First-principles data

HSE predicts that Ba2NiPoO6 (C2/m, monoclinic) has a calculated minimum direct energy gap of 2.09 eV and a calculated electronic band gap E_g with SOC included of 2.12 eV.
r2SCAN+U gives Mg2FeTeO6 (P1) a first-order pressure coefficient of the electronic gap of 9.4 meV/GPa, a calculated dE_g/d ln V of -1.45 eV, a calculated change in the smallest direct energy gap per unit volumetric strain of -1.45 eV, a logarithmic volume derivative of the magnetic moment of 0.02 and a B of 153 GPa.
r²SCAN predicts that BaPbCd2F8 (I-4m2) has a calculated minimum vertical band gap in the presence of SOC of 4.83 eV.
r2SCAN+rVV10 shifted to the HSE06 gap predicts that Cs2PuI2Cl4 (I4/mmm, tetragonal) has a refractive index at 589 nm (E ⊥ c) of 1.90 and a refractive index along the c axis at 589 nm of 2.08.
HSE predicts that RbK2UBr6 (R3, rhombohedral) has a largest absolute integrated magnetization in any U atomic sphere of 2.79 μ_B.
HSE predicts that CuMgP4O12 (C2/c, monoclinic) has a calculated band gap of 4.2 eV.
r²SCAN predicts that SrCaGa4O8 (Imm2, orthorhombic) has a hull distance of 12 meV atom⁻¹, an atomisation energy per atom of 5.16 eV per atom and a calculated density of 4.70 g/cm³.
r²SCAN gives LaGaAl2 (Ama2, orthorhombic) a mean Bader charge on lanthanum atoms of 1.30 e, a mean Bader charge on gallium atoms of -0.91 e and a mean Bader charge on aluminum atoms of -0.20 e.
r²SCAN predicts that La2Cr2Ge2N (C2/m, monoclinic) has a lanthanum 5d occupation number per atom of 2.0, an occupied La 5d band centre relative to E_F of -2.31 eV, a lanthanum 4f occupation number per atom of 0.2, an occupied La 4f band centre relative to E_F of -1.79 eV, a chromium 3d occupation number per atom of 4.8 and an occupied Cr 3d band centre relative to E_F of -1.91 eV.
r²SCAN predicts that Pt2SnGe2 (C2/m, monoclinic) has a 400–700 nm absorption cross section per volume of a sphere in water in the small-particle limit of 13 μm²/μm³ and a 700–1350 nm absorption cross section per volume of a sphere in water in the small-particle limit of 5.3 μm²/μm³.
r2SCAN+rVV10 shifted to the HSE06 gap gives C12H21ClO3Sn2 (P-1, triclinic) a RI at 589 nm (vibration direction 40° from a) of 1.67, a n(589 nm) at 21° from c of 1.70 and a refractive index at 589 nm in a direction 41° from the b axis of 1.72.
r2SCAN+rVV10 predicts that caesium uranyl chloride (C2/m, monoclinic) has a mean Bader charge on cesium atoms of 0.88 e, a mean Bader charge on uranium atoms of 2.87 e, a mean Bader charge on oxygen atoms of -0.94 e and a mean Bader charge on chlorine atoms of -0.69 e.
r²SCAN gives Pd5PtSn2 (Pbam, orthorhombic) a mean Bader charge on palladium atoms of -0.25 e, a mean Bader charge on platinum atoms of -0.61 e and a mean Bader charge on tin atoms of 0.94 e.
r²SCAN predicts that Sr2Ga3Si (Fmmm, orthorhombic) has a Bader volume averaged over Sr sites of 20.4 Å³, a Bader volume averaged over Ga sites of 26.3 Å³ and a Bader volume averaged over Si sites of 29.0 Å³.
r²SCAN predicts that Mg5Sn2 (Ibam, orthorhombic) has an ω_p of 5.14 eV, a root-mean-square Fermi velocity of 8.03 ×10⁵ m/s, a product of resistivity and mean free path of 16.1 ×10⁻¹⁶ Ω m², a plasma frequency along the direction where it is lowest of 4.73 eV, a ħω_p (max) of 5.65 eV and a best-axis ρλ of 14.0 ×10⁻¹⁶ Ω m².
r²SCAN predicts that cubic germanium(II) sulfide (Fm-3m, cubic) has a second-order elastic constant C11 of 185 GPa, a second-order elastic constant C12 of 9.6 GPa and a second-order elastic constant C44 of 38.6 GPa.